Relaxed structures from a DFT study of these cases:
- an O vacancy with added H near the interface of monoclinic HfO2(001) on amorphous SiO2
- an O vacancy near the interface of monoclinic HfO2(001) on amorphous SiO2

They can include metastable forms and reference structures, such as a clean host or a free molecule. Learned potentials proposed many of the starting structures, and made any amorphous part.

A periodic cell (HHf50O177Si39, charge +1), relaxed in r2SCAN:
267
Lattice="11.4649 0 0 0.1224 11.5557 0 0 0 26.6217" pbc="T T T"
O 10.496 1.826 0.105
O 0.54 4.072 0.054
O 2.883 8.638 0.088
O 7.937 8.818 0.103
O 3.45 11.313 0.092
O 1.185 6.726 0.214
O 6.146 4.154 0.303
O 2.786 2.286 0.511
O 9.646 5.29 0.529
O 0.59 9.301 0.515
O 7.456 0.236 0.625
Hf 5.684 11.387 0.656
O 5.462 6.995 0.756
Hf 3.549 6.771 0.933
Hf 9.993 9.009 0.968
Hf 0.783 2.226 1.218
Hf 7.756 4.487 1.235
Hf 9.126 0.781 1.398
Hf 4.717 3.183 1.375
Hf 2.403 10.089 1.548
Hf 0.13 5.577 1.579
Hf 6.817 7.989 1.671
O 1.186 0.304 1.78
O 8.3 2.681 1.807
O 3.597 4.893 1.752
O 5.835 9.722 1.884
O 10.629 7.35 2.008
O 5.464 1.443 2.365
O 10.128 10.685 2.406
O 0.905 3.767 2.546
O 7.745 6.161 2.463
O 3.279 8.343 2.57
O 10.81 1.744 2.742
O 8.607 8.669 2.72
O 6.29 4.02 2.822
O 1.657 6.266 2.842
O 3.84 10.958 2.795
O 3.533 2.847 3.233
O 10.32 5.112 3.237
O 8.14 0.556 3.291
O 1.242 9.729 3.287
O 5.887 7.579 3.501
Hf 7.131 2.286 3.676
Hf 2.609 4.611 3.692
Hf 9.486 6.966 3.702
Hf 4.825 9.343 3.746
Hf 0.326 11.55 3.652
Hf 3.964 1.049 4.024
Hf 10.845 3.348 4.148
Hf 1.763 7.926 4.132
Hf 8.658 10.298 4.093
Hf 6.313 5.684 4.161
O 1.924 0.787 4.416
O 8.84 3.042 4.507
O 4.311 5.393 4.473
O 6.641 10.04 4.454
O 11.216 7.556 4.576
O 5.854 1.309 5.04
O 1.294 3.629 5.107
O 8.211 5.924 5.121
O 10.539 10.541 5.059
O 3.637 8.243 5.165
O 11.133 1.465 5.344
O 6.582 3.779 5.389
O 2.051 6.067 5.435
O 8.929 8.383 5.37
O 4.357 10.715 5.365
O 3.581 2.036 5.916
O 8.269 11.289 5.939
O 10.483 4.378 5.974
O 1.357 8.953 5.959
O 5.948 6.576 6.06
Hf 1.578 1.734 6.281
Hf 8.461 4.058 6.342
Hf 10.833 8.622 6.337
Hf 6.268 10.959 6.294
Hf 3.926 6.344 6.363
Hf 9.888 0.423 6.708
Hf 5.305 2.747 6.708
Hf 3.1 9.655 6.747
Hf 0.753 5.054 6.782
Hf 7.689 7.345 6.78
O 2.107 11.432 7.047
O 8.943 2.238 7.13
O 4.333 4.521 7.143
O 6.679 9.109 7.093
O 11.309 6.855 7.249
O 6.192 1.048 7.668
O 1.635 3.353 7.724
O 10.872 10.279 7.664
O 8.561 5.655 7.786
O 3.985 7.942 7.77
O 0.081 1.3 7.961
O 6.991 3.635 8.001
O 9.337 8.203 8.015
O 4.762 10.518 7.955
O 2.429 5.907 8.067
O 8.821 0.101 8.529
O 4.266 2.434 8.552
O 2.03 9.312 8.588
O 11.144 4.715 8.656
O 6.65 7.039 8.702
Hf 7.89 1.881 8.903
Hf 5.66 8.808 8.944
Hf 1.067 11.125 8.88
Hf 3.294 4.182 8.982
Hf 10.216 6.522 9.06
Hf 4.688 0.603 9.286
Hf 9.379 9.841 9.335
Hf 0.139 2.893 9.382
Hf 7.073 5.206 9.439
Hf 2.492 7.517 9.388
O 2.682 0.288 9.659
O 7.382 9.585 9.689
O 9.613 2.457 9.87
O 5.035 4.912 9.871
O 0.508 7.132 9.952
O 11.263 10.114 10.239
O 6.567 0.852 10.271
O 2.002 3.178 10.33
O 8.933 5.408 10.436
O 4.391 7.747 10.413
O 7.29 3.305 10.543
O 5.148 10.238 10.534
O 0.439 0.993 10.558
O 2.754 5.624 10.711
O 9.62 7.963 10.68
O 4.284 1.628 11.086
O 8.97 10.97 11.13
O 2.124 8.747 11.219
O 11.242 3.82 11.319
Hf 2.291 1.206 11.533
O 6.656 6.076 11.525
Hf 9.179 3.623 11.606
Hf 7.086 10.473 11.587
Hf 4.672 5.894 11.659
Hf 11.395 8.29 11.713
Hf 6.096 2.207 11.806
H 2.122 7.924 11.818
Hf 10.612 0.01 11.858
Hf 3.997 9.483 11.986
Hf 1.506 4.609 12.067
O 7.466 8.728 12.307
O 2.994 11.075 12.275
Hf 8.362 6.979 12.367
O 4.931 3.867 12.527
O 1.458 7 12.696
O 9.61 1.657 12.813
O 10.932 9.86 12.755
O 7.18 0.679 12.893
O 2.454 2.9 12.888
O 4.011 7.649 13.04
O 7.57 3.083 13.058
O 9.416 4.872 13.113
O 10.426 7.05 13.058
O 5.466 10.507 13.124
O 0.702 0.641 13.162
O 3.141 5.35 13.39
O 4.725 1.586 13.601
Si 3.928 3.09 13.582
Si 8.22 1.72 13.666
Si 10.839 5.482 13.726
Si 2.724 6.88 13.727
Si 5.031 0.069 14.275
O 7.979 6.882 14.294
O 1.596 9.828 14.309
Si 0.832 11.296 14.504
O 3.821 3.442 15.109
O 3.916 11.021 15.072
O 10.794 11.034 15.102
O 2.356 7.441 15.19
O 8.196 1.695 15.286
O 6.124 0.287 15.42
O 10.769 5.304 15.375
O 9.008 9.027 15.442
Si 1.624 8.838 15.614
O 1.539 0.458 15.719
Si 8.277 7.581 15.703
O 11.544 8.66 16.009
Si 10.33 9.751 16.002
Si 6.889 1.428 16.266
Si 2.921 11.18 16.329
O 6.008 2.792 16.423
Si 4.609 3.627 16.5
O 6.883 7.795 16.466
O 4.77 5.223 16.67
O 2.445 9.671 16.747
O 9.161 6.723 16.768
Si 10.435 5.746 16.912
O 3.499 0.421 17.529
O 0.25 6.539 17.502
O 10.082 10.263 17.494
O 3.59 3.07 17.609
O 4.643 7.761 17.623
O 7.201 0.83 17.729
Si 6.166 8.332 17.79
O 6.423 9.918 17.826
Si 4.258 6.198 17.873
O 10.156 4.6 18.078
O 2.691 6.04 18.12
Si 3.131 1.749 18.402
O 1.55 1.719 18.68
Si 1.251 6.364 18.749
Si 7.051 11.108 18.729
Si 10.053 10.586 19.067
O 5.065 5.662 19.163
O 6.695 7.734 19.214
O 10.804 0.353 19.348
O 8.476 10.762 19.435
Si 10.762 4.352 19.601
O 1.322 7.713 19.613
O 4 1.746 19.742
O 0.706 5.154 19.671
Si 0.418 1.453 19.815
O 5.915 11.352 19.847
O 10.749 9.387 19.91
O 11.04 2.81 19.958
Si 6.178 6.435 20.032
O 7.407 5.446 20.298
Si 0.728 8.912 20.488
O 1.831 10.112 20.451
Si 4.835 0.766 20.709
O 9.815 4.857 20.822
O 1.192 0.986 21.181
O 5.46 6.79 21.449
O 5.89 1.662 21.53
Si 8.37 4.994 21.51
Si 2.203 11.225 21.585
O 3.809 11.533 21.573
O 5.249 4.154 21.953
O 0.548 8.47 22.042
O 7.788 3.576 22.115
Si 6.289 2.976 22.36
Si 5.053 5.659 22.533
O 8.343 6.161 22.667
O 1.71 10.601 23.022
O 3.565 5.787 23.09
Si 0.747 9.318 23.404
O 6.034 5.794 23.815
O 6.089 2.477 23.902
Si 7.423 6.572 23.959
O 10.776 9.79 23.958
O 7.136 8.135 24.236
O 10.13 0.685 24.329
O 11.236 2.974 24.416
O 1.726 4.65 24.362
O 8.279 10.395 24.497
O 3.547 1.42 24.584
Si 3.236 5.154 24.551
O 1.338 8.388 24.59
O 10.733 5.497 24.76
Si 9.807 10.75 24.8
Si 4.831 2.418 24.894
O 4.159 3.876 24.948
Si 0.345 4.343 25.062
Si 11.093 1.599 25.201
O 8.159 5.997 25.292
Si 7.277 9.381 25.278
O 1.131 1.061 25.669
O 3.459 6.216 25.693
O 5.943 10.167 25.706
Si 9.694 6.199 25.771
Si 2.767 1.084 25.969
O 10.145 7.71 26.008
Si 1.383 8.208 26.189
O 5.231 1.812 26.368
O 9.972 10.755 26.423

A periodic cell (HHf50O177Si39, charge +1), relaxed in r2SCAN:
267
Lattice="11.4649 0 0 0.1224 11.5557 0 0 0 26.6217" pbc="T T T"
O 10.493 1.852 0.118
O 0.547 4.092 0.061
O 2.882 8.656 0.09
O 7.936 8.822 0.103
O 3.445 11.332 0.089
O 1.19 6.741 0.226
O 6.152 4.17 0.313
O 2.784 2.306 0.512
O 9.639 5.31 0.524
O 0.585 9.317 0.519
O 7.451 0.256 0.627
Hf 5.682 11.399 0.649
O 5.466 7.013 0.749
Hf 3.553 6.787 0.927
Hf 9.99 9.023 0.976
Hf 0.782 2.244 1.228
Hf 7.758 4.503 1.251
Hf 9.121 0.797 1.407
Hf 4.715 3.199 1.378
Hf 2.398 10.106 1.549
Hf 0.124 5.592 1.587
Hf 6.813 8.004 1.678
O 1.181 0.322 1.784
O 8.299 2.697 1.822
O 3.598 4.915 1.758
O 5.832 9.738 1.885
O 10.623 7.365 2.017
O 5.457 1.46 2.367
O 10.121 10.7 2.414
O 7.739 6.177 2.478
O 0.896 3.783 2.555
O 3.272 8.356 2.57
O 8.602 8.684 2.726
O 10.806 1.758 2.753
O 6.284 4.036 2.834
O 3.833 10.973 2.794
O 1.644 6.275 2.854
O 3.521 2.862 3.228
O 10.303 5.122 3.238
O 8.129 0.57 3.293
O 1.232 9.743 3.281
O 5.873 7.59 3.502
Hf 0.197 0.009 3.657
Hf 7.125 2.302 3.685
Hf 2.605 4.628 3.7
Hf 9.477 6.979 3.712
Hf 4.815 9.357 3.746
Hf 3.957 1.065 4.022
Hf 1.752 7.942 4.131
Hf 8.65 10.313 4.098
Hf 10.838 3.365 4.159
Hf 6.3 5.701 4.177
O 1.917 0.803 4.418
O 8.834 3.052 4.524
O 4.302 5.405 4.49
O 6.633 10.047 4.46
O 11.205 7.563 4.586
O 5.843 1.326 5.043
O 1.286 3.65 5.116
O 8.204 5.939 5.144
O 10.528 10.558 5.063
O 3.625 8.259 5.167
O 11.126 1.48 5.354
O 6.577 3.795 5.399
O 2.041 6.089 5.447
O 8.921 8.398 5.379
O 4.349 10.734 5.358
O 3.572 2.064 5.909
O 1.339 8.984 5.937
O 8.258 11.313 5.939
O 10.477 4.399 5.983
O 5.937 6.601 6.071
Hf 1.571 1.751 6.284
Hf 10.824 8.637 6.342
Hf 6.256 10.975 6.292
Hf 8.456 4.073 6.355
Hf 3.908 6.371 6.384
Hf 9.878 0.432 6.715
Hf 5.29 2.768 6.712
Hf 3.081 9.67 6.742
Hf 0.751 5.076 6.797
Hf 7.68 7.36 6.797
O 8.94 2.253 7.148
O 6.682 9.131 7.104
O 2.106 11.461 7.053
O 4.333 4.546 7.155
O 11.296 6.871 7.266
O 6.185 1.07 7.668
O 1.624 3.368 7.735
O 10.853 10.295 7.665
O 8.559 5.66 7.829
O 3.975 7.974 7.777
O 4.754 10.542 7.941
O 0.071 1.314 7.972
O 6.98 3.652 8.008
O 9.325 8.213 8.026
O 2.423 5.929 8.079
O 8.796 0.105 8.536
O 4.243 2.447 8.547
O 1.984 9.321 8.531
O 11.118 4.715 8.665
O 6.642 7.048 8.708
Hf 7.859 1.88 8.89
Hf 5.636 8.825 8.941
Hf 1.056 11.132 8.885
Hf 3.294 4.219 8.986
Hf 10.21 6.534 9.069
Hf 4.658 0.615 9.285
Hf 0.149 2.9 9.379
Hf 9.36 9.844 9.357
Hf 7.065 5.222 9.458
Hf 2.473 7.577 9.454
O 2.663 0.291 9.679
O 7.36 9.565 9.728
O 9.605 2.462 9.883
O 5.054 4.91 9.883
O 0.508 7.093 9.949
O 11.244 10.134 10.229
O 6.537 0.855 10.267
O 1.982 3.211 10.336
O 4.401 7.743 10.401
O 7.3 3.298 10.537
O 8.932 5.414 10.544
O 5.093 10.243 10.517
O 0.417 1.009 10.577
O 2.779 5.631 10.706
O 9.645 7.975 10.675
O 4.266 1.662 11.079
O 2.091 8.818 11.139
O 8.94 10.973 11.148
O 11.222 3.873 11.338
Hf 2.269 1.223 11.549
O 6.665 6.147 11.515
Hf 9.2 3.571 11.558
Hf 7.022 10.507 11.585
Hf 4.667 5.939 11.659
Hf 0.098 8.243 11.708
Hf 6.069 2.228 11.797
Hf 3.837 9.466 11.915
Hf 10.731 11.498 11.862
Hf 1.53 4.631 12.059
Hf 8.37 7.098 12.266
O 2.991 11.144 12.336
O 7.508 8.805 12.383
O 4.95 3.885 12.532
O 1.428 6.954 12.728
O 10.95 9.783 12.742
O 9.595 1.634 12.779
O 7.151 0.721 12.87
O 2.459 2.926 12.887
O 7.599 3.124 13.042
O 10.422 6.864 12.953
O 4.028 7.682 13.012
O 5.435 10.524 13.083
O 0.66 0.638 13.178
O 9.57 4.564 13.429
O 3.192 5.382 13.354
O 4.726 1.609 13.6
Si 8.217 1.727 13.638
Si 3.935 3.111 13.578
Si 2.736 6.913 13.675
Si 11.007 5.472 13.788
H 8.822 4.724 14.028
Si 5.009 0.064 14.242
O 8.059 6.729 14.235
O 1.613 9.831 14.302
Si 0.823 11.284 14.509
O 3.813 3.464 15.104
O 3.905 11.043 15.075
O 10.784 10.982 15.091
O 2.408 7.449 15.162
O 8.187 1.707 15.257
O 6.125 0.271 15.377
O 10.936 5.407 15.439
O 9.046 8.918 15.375
Si 8.286 7.491 15.641
Si 1.655 8.826 15.594
O 1.513 0.445 15.736
O 0.107 8.605 15.963
Si 10.34 9.674 15.964
Si 6.88 1.403 16.235
Si 2.912 11.178 16.33
O 6.001 2.77 16.407
O 6.883 7.762 16.377
Si 4.609 3.618 16.494
O 4.787 5.209 16.678
O 9.118 6.625 16.745
O 2.446 9.664 16.744
Si 10.467 5.772 16.964
O 3.493 0.41 17.534
O 10.067 10.164 17.462
O 3.589 3.063 17.601
O 4.657 7.744 17.585
O 7.213 0.795 17.69
O 0.171 6.641 17.656
Si 6.192 8.289 17.728
O 6.463 9.873 17.798
Si 4.24 6.193 17.857
O 10.206 4.565 18.065
O 2.661 6.056 18.067
Si 3.137 1.744 18.4
O 1.557 1.728 18.678
Si 7.073 11.076 18.698
Si 1.262 6.354 18.805
Si 10.076 10.532 19.027
O 6.726 7.665 19.141
O 5.013 5.663 19.172
O 10.838 0.301 19.284
O 8.502 10.736 19.405
Si 10.784 4.311 19.6
O 4.019 1.739 19.73
O 0.747 5.088 19.673
O 1.393 7.651 19.733
Si 0.419 1.418 19.794
O 5.935 11.338 19.814
O 10.787 9.341 19.872
O 11.018 2.761 19.954
Si 6.179 6.404 20.001
O 7.396 5.397 20.263
Si 0.748 8.891 20.513
O 1.852 10.086 20.46
Si 4.859 0.753 20.686
O 9.82 4.844 20.796
O 1.192 0.956 21.163
O 5.491 6.783 21.428
O 5.911 1.651 21.509
Si 8.371 4.979 21.483
Si 2.223 11.213 21.58
O 3.829 11.524 21.553
O 5.258 4.149 21.946
O 7.797 3.567 22.108
O 0.518 8.495 22.07
Si 6.296 2.966 22.349
Si 5.069 5.659 22.519
O 8.34 6.165 22.622
O 1.735 10.606 23.027
O 3.581 5.794 23.079
Si 0.752 9.343 23.424
O 6.049 5.802 23.8
O 6.085 2.465 23.888
Si 7.439 6.583 23.928
O 10.796 9.836 23.989
O 7.149 8.146 24.219
O 10.108 0.72 24.348
O 11.234 3 24.424
O 1.744 4.651 24.363
Si 3.252 5.168 24.544
O 8.284 10.405 24.503
O 3.54 1.441 24.585
O 1.34 8.398 24.599
O 10.762 5.528 24.765
Si 9.804 10.78 24.819
Si 4.833 2.428 24.89
O 4.182 3.894 24.943
Si 0.361 4.364 25.068
Si 11.086 1.627 25.213
O 8.183 6.009 25.254
Si 7.281 9.384 25.275
O 1.124 1.081 25.672
O 3.463 6.233 25.685
O 5.947 10.171 25.705
Si 9.704 6.219 25.766
Si 2.76 1.104 25.97
O 10.151 7.73 26.013
Si 1.38 8.222 26.198
O 5.232 1.827 26.366
O 9.964 10.78 26.441

A periodic cell (HHf50O177Si39, charge +1), relaxed in r2SCAN:
267
Lattice="11.4649 0 0 0.1224 11.5557 0 0 0 26.6217" pbc="T T T"
O 10.494 1.832 0.106
O 0.54 4.078 0.056
O 2.882 8.644 0.084
O 7.936 8.819 0.1
O 3.448 11.32 0.089
O 1.188 6.73 0.221
O 6.147 4.162 0.312
O 2.785 2.295 0.511
O 9.643 5.295 0.527
O 0.588 9.306 0.512
O 7.453 0.243 0.625
O 5.464 7.005 0.745
Hf 5.682 11.39 0.652
Hf 3.552 6.777 0.926
Hf 9.991 9.014 0.966
Hf 0.781 2.234 1.22
Hf 7.757 4.494 1.243
Hf 9.122 0.789 1.399
Hf 4.715 3.189 1.378
Hf 2.399 10.095 1.543
Hf 0.127 5.582 1.583
Hf 6.815 7.994 1.67
O 1.182 0.311 1.777
O 8.3 2.688 1.817
O 3.6 4.905 1.758
O 5.834 9.727 1.883
O 10.625 7.354 2.008
O 5.462 1.45 2.369
O 10.123 10.694 2.404
O 7.74 6.169 2.466
O 0.901 3.772 2.55
O 3.274 8.348 2.568
O 10.808 1.752 2.745
O 8.604 8.677 2.716
O 6.288 4.026 2.834
O 3.837 10.963 2.79
O 1.649 6.266 2.853
O 3.527 2.853 3.228
O 10.31 5.114 3.236
O 8.135 0.564 3.291
O 1.234 9.735 3.275
O 5.878 7.581 3.499
Hf 0.2 0 3.647
Hf 7.131 2.295 3.685
Hf 2.609 4.617 3.699
Hf 9.479 6.972 3.701
Hf 4.819 9.348 3.744
Hf 3.967 1.055 4.018
Hf 1.758 7.934 4.128
Hf 8.649 10.304 4.088
Hf 10.845 3.357 4.155
Hf 6.301 5.691 4.171
O 1.923 0.795 4.409
O 8.84 3.044 4.523
O 4.304 5.391 4.494
O 6.635 10.046 4.454
O 11.209 7.559 4.574
O 5.851 1.318 5.043
O 1.293 3.641 5.115
O 8.202 5.932 5.126
O 10.529 10.549 5.053
O 3.632 8.248 5.167
O 11.132 1.469 5.345
O 6.582 3.786 5.406
O 8.922 8.393 5.361
O 4.352 10.725 5.356
O 2.045 6.083 5.453
O 3.582 2.054 5.908
O 1.345 8.983 5.927
O 8.26 11.302 5.939
O 10.486 4.394 5.98
O 5.937 6.588 6.066
Hf 1.583 1.737 6.267
Hf 10.828 8.643 6.322
Hf 6.256 10.973 6.292
Hf 8.463 4.068 6.353
Hf 3.913 6.357 6.39
Hf 9.877 0.426 6.706
Hf 5.296 2.759 6.721
Hf 3.09 9.653 6.74
Hf 0.757 5.073 6.799
Hf 7.676 7.361 6.773
O 2.117 11.448 7.045
O 6.669 9.123 7.089
O 8.956 2.253 7.154
O 4.336 4.534 7.167
O 11.31 6.88 7.252
O 6.189 1.063 7.674
O 1.626 3.35 7.733
O 10.861 10.292 7.655
O 8.563 5.675 7.788
O 3.978 7.96 7.783
O 4.752 10.536 7.944
O 0.08 1.296 7.951
O 7.003 3.645 8.022
O 9.321 8.23 7.996
O 2.427 5.91 8.096
O 8.819 0.114 8.539
O 1.984 9.303 8.529
O 4.244 2.44 8.557
O 11.126 4.717 8.666
O 6.656 7.05 8.702
Hf 7.89 1.884 8.915
Hf 5.645 8.819 8.941
Hf 1.072 11.116 8.873
Hf 3.301 4.21 9.009
Hf 10.196 6.571 9.028
Hf 4.672 0.604 9.288
Hf 0.153 2.866 9.319
Hf 7.085 5.228 9.445
Hf 9.369 9.842 9.356
Hf 2.48 7.561 9.47
O 2.662 0.29 9.679
O 7.368 9.583 9.697
O 9.607 2.494 9.913
O 5.06 4.925 9.876
O 0.515 7.054 9.966
O 11.257 10.161 10.223
O 6.547 0.854 10.274
O 1.948 3.233 10.365
O 4.422 7.735 10.411
O 8.975 5.402 10.451
O 5.105 10.238 10.522
O 0.413 1.05 10.57
O 7.257 3.31 10.577
O 9.68 7.979 10.648
O 2.81 5.631 10.733
H 10.9 4.848 10.863
O 4.257 1.655 11.08
O 2.105 8.816 11.137
O 8.947 10.969 11.146
O 11.212 4.011 11.25
Hf 2.27 1.223 11.549
O 6.707 6.08 11.514
Hf 7.045 10.447 11.6
Hf 9.048 3.567 11.66
Hf 4.72 5.935 11.665
Hf 0.107 8.262 11.71
Hf 6.057 2.172 11.822
Hf 10.729 11.526 11.847
Hf 3.851 9.464 11.92
Hf 1.629 4.68 12.154
Hf 8.431 7.001 12.341
O 7.519 8.729 12.312
O 2.995 11.142 12.333
O 4.944 3.86 12.54
O 1.474 6.925 12.7
O 10.977 9.827 12.728
O 9.587 1.679 12.796
O 7.177 0.655 12.897
O 2.474 2.92 12.919
O 10.477 7.002 13.013
O 4.051 7.684 13.024
O 7.531 3.056 13.098
O 9.44 4.826 13.116
O 5.446 10.492 13.098
O 0.667 0.668 13.161
O 3.214 5.388 13.413
O 4.738 1.571 13.606
Si 3.959 3.075 13.602
Si 8.207 1.686 13.681
Si 10.861 5.46 13.726
Si 2.753 6.934 13.689
Si 5.026 0.027 14.263
O 8.035 6.876 14.272
O 1.602 9.849 14.3
Si 0.829 11.313 14.495
O 3.831 3.431 15.125
O 3.916 11.004 15.084
O 10.791 11.034 15.086
O 2.387 7.479 15.161
O 8.201 1.657 15.296
O 6.122 0.261 15.409
O 10.79 5.309 15.375
O 9.005 9.033 15.445
Si 1.627 8.851 15.599
O 1.541 0.475 15.708
Si 8.289 7.576 15.687
O 11.544 8.651 15.974
Si 10.336 9.748 15.99
Si 6.883 1.393 16.267
Si 2.914 11.186 16.328
O 6.015 2.765 16.426
O 6.886 7.779 16.44
Si 4.625 3.614 16.514
O 4.795 5.208 16.679
O 9.167 6.721 16.762
O 2.418 9.686 16.753
Si 10.444 5.751 16.911
O 3.499 0.422 17.527
O 0.248 6.554 17.51
O 10.114 10.262 17.486
O 3.604 3.069 17.626
O 4.649 7.746 17.613
O 7.198 0.803 17.731
Si 6.176 8.309 17.772
O 6.431 9.895 17.826
Si 4.261 6.186 17.87
O 10.167 4.598 18.071
O 2.69 6.031 18.099
Si 3.139 1.744 18.41
O 1.558 1.719 18.687
Si 1.26 6.361 18.747
Si 7.058 11.081 18.732
Si 10.07 10.575 19.06
O 5.05 5.654 19.173
O 6.708 7.704 19.194
O 10.811 0.345 19.355
O 8.49 10.738 19.426
Si 10.769 4.348 19.597
O 1.348 7.702 19.622
O 4.012 1.727 19.746
O 0.715 5.148 19.666
Si 0.424 1.449 19.819
O 10.768 9.374 19.899
O 5.928 11.329 19.857
O 11.044 2.806 19.957
Si 6.181 6.419 20.025
O 7.404 5.423 20.291
Si 0.744 8.905 20.487
O 1.844 10.107 20.454
Si 4.849 0.75 20.713
O 9.818 4.855 20.814
O 1.201 0.982 21.184
O 5.473 6.784 21.446
O 5.903 1.653 21.53
Si 8.373 4.986 21.505
Si 2.213 11.221 21.588
O 3.82 11.524 21.581
O 5.256 4.147 21.954
O 0.552 8.469 22.042
O 7.796 3.569 22.118
Si 6.296 2.969 22.36
Si 5.059 5.654 22.53
O 8.342 6.16 22.655
O 1.716 10.598 23.025
O 3.57 5.783 23.084
Si 0.748 9.317 23.404
O 6.037 5.794 23.814
O 6.092 2.473 23.903
Si 7.427 6.574 23.95
O 10.779 9.795 23.956
O 7.138 8.137 24.229
O 10.129 0.69 24.329
O 11.232 2.981 24.418
O 1.731 4.646 24.363
Si 3.24 5.155 24.548
O 8.28 10.397 24.494
O 3.547 1.427 24.585
O 1.335 8.384 24.59
O 10.742 5.505 24.761
Si 9.808 10.753 24.799
Si 4.834 2.422 24.895
O 4.168 3.881 24.95
Si 0.348 4.348 25.063
Si 11.091 1.604 25.203
O 8.165 6.001 25.282
Si 7.278 9.382 25.274
O 1.13 1.069 25.668
O 3.457 6.221 25.688
O 5.945 10.17 25.704
Si 9.697 6.204 25.77
Si 2.765 1.092 25.969
O 10.147 7.715 26.008
Si 1.381 8.21 26.189
O 5.232 1.818 26.37
O 9.97 10.759 26.421
